Calculated properties

1. NaCo₃H₆ in C2/m: r2SCAN volume 9.2 Å³ per atom
2. Zr₃Si₂ in P4/mbm: r2SCAN bulk modulus 138 GPa